Formula, System, Functional, Remark, Result
"SiH2(NEt2)2 adsorbed on Si(111), with one Cl on each top Si atom", "molecular adsorbate, areal density 0.65 nm⁻²", rev-vdW-DF2//r2SCAN+rVV10, "not checked against measurements; the gap nearly closes, so it's sensitive to the cell and method", adsorption energy (negative if bound) -0.52 eV
CF2 on fluorinated MgO(111) carrying 13.1 bridge-bonded F per nm², "molecular adsorbate, areal density 1.09 nm⁻²", ωB97M-V//r2SCAN+rVV10, not checked against measurements, adsorption energy (negative if bound) -0.14 eV
"PH3 adsorbed on GaN(10-10), with one NH2 on each top Ga and one H on each top N", "coverage 1.01 per nm², intact", HSE06-D3//r2SCAN+rVV10, not checked against measurements, adsorption energy (negative if bound) -0.31 eV
Rh(hfac)(CO)2 adsorbed on Rh(211) precovered with 5.6 CH3 per nm², "1.78 nm² cell, hfac: hexafluoroacetylacetonate", r2SCAN+rVV10//rev-vdW-DF2, the same calculation in rev-vdW-DF2 missed its lab check on clean surfaces; the slab's lower magnetic state isn't used, adsorption energy (negative if bound) -2.66 eV; change in adsorption energy from the clean surface (positive if weaker) 2.01 eV
"H2* on CH2CHCHCH2-precovered Mo(110), 1.8 CH2CHCHCH2 nm⁻²", surface cell area 1.12 nm², RPBE//rev-vdW-DF2, the same calculation in rev-vdW-DF2 missed its lab check on clean surfaces; the layer has a lower arrangement that the search missed, adsorption energy (negative if bound) -0.22 eV
Ti(C6H6)2 adsorbed on the (131) surface of C54-phase TiSi2 with mixed Si/Ti termination (lattice parameters a < b < c), -, RPBE//rev-vdW-DF2, the same calculation in rev-vdW-DF2 missed its lab check, "adsorption energy (negative if bound) -0.20 eV; formation energy (against Ti(s), CH4(g) and H2(g)) 14.24 eV"
"MoO2Cl2 adsorbed on AlN(10-10), with one OH on each top Al and one H on each top N", "coverage 1.08 per nm², intact", HSE06-D3//r2SCAN+rVV10, "not checked against measurements; the surface is metastable, as it has a lower form", adsorption energy (negative if bound) -1.73 eV
N2H4* on rutile SnO2(110) fluorinated with 4.7 on-top and 4.7 bridging F per nm², "molecular adsorbate, areal density 0.78 nm⁻²", rev-vdW-DF2//r2SCAN+rVV10, not checked against measurements; depends on the slab's thickness, adsorption energy (negative if bound) -1.46 eV
O2 adsorbed on a clean amorphous Al2O3 surface, "molecular adsorbate, areal density 0.90 nm⁻²", RPBE-D3//r2SCAN+rVV10, "not checked against measurements; one small patch, and a learned potential made the glass", adsorption energy (negative if bound) -0.15 eV
SiHCl3 adsorbed on Si-terminated tetragonal WSi2(112) precovered with 14.5 F per nm², 1.24 nm² cell, optB88-vdW//rev-vdW-DF2, the same calculation in rev-vdW-DF2 missed its lab check on clean surfaces; the surface itself rearranges; the layer rearranges into a lower form than its reference; the layer has a lower arrangement that the search missed; may include a further rebuilding of the surface, adsorption energy (negative if bound) -0.56 eV; change in adsorption energy from the clean surface (positive if weaker) -0.05 eV
"pyridine adsorbed on hydroxylated monoclinic ZrO2(-111), with 2.3 terminal OH, 2.3 bridging OH and 2.3 H2O per nm²", "molecular adsorbate, areal density 0.75 nm⁻²", ωB97M-V//r2SCAN+rVV10, not checked against measurements, adsorption energy (negative if bound) -1.40 eV
CH3CH(CH3)NCHCH3 on the Ni/Si-terminated NiSi(010) surface (b < a < c setting), -, r2SCAN+rVV10//rev-vdW-DF2, the same calculation in rev-vdW-DF2 missed its lab check, "adsorption energy (negative if bound) -2.57 eV; formation energy (against CH4(g), NH3(g) and H2(g)) 2.55 eV"
HCOOH on hydroxylated monoclinic HfO2(001) with 7.6 bridging OH per nm², "molecular adsorbate, areal density 0.95 nm⁻²", ωB97M-V//r2SCAN+rVV10, "not checked against measurements; at best metastable, as a reacted form is lower in r2SCAN+rVV10", adsorption energy (negative if bound) -1.21 eV
"Sn(NMe2)4 adsorbed on hydroxylated wurtzite ZnO(10-10), with 3.0 terminal OH, 3.0 bridging OH and 3.0 H2O per nm²", "molecular adsorbate, areal density 0.75 nm⁻²", rev-vdW-DF2//r2SCAN+rVV10, "not checked against measurements; at best metastable, as a reacted form is lower in r2SCAN+rVV10", adsorption energy (negative if bound) -0.96 eV
AlCl3* on Al-terminated θ-CuAl2(001) with 6.8 I* per nm² already present, surface cell area 1.46 nm², optB88-vdW//rev-vdW-DF2, the same calculation in rev-vdW-DF2 missed its lab check on clean surfaces; the surface itself rearranges, adsorption energy (negative if bound) -0.81 eV
Si2H6 adsorbed on fluorinated β-Ga2O3(010) with 2.9 terminal and 8.7 bridging F per nm², "molecular adsorbate, areal density 0.73 nm⁻²", HSE06-D3//r2SCAN+rVV10, "not checked against measurements; the surface is metastable, as it has a lower form; at best metastable, as a reacted form is lower in r2SCAN+rVV10", adsorption energy (negative if bound) -0.90 eV